First-principles data

crystal	symmetry	method	formation energy per atom [eV/atom]
MgCd2Sn2Te5	I-4m2	vdW-DF3-opt2	-0.30
Ra2ZnSO6	Fm-3m	r2SCAN meta-GGA	-1.76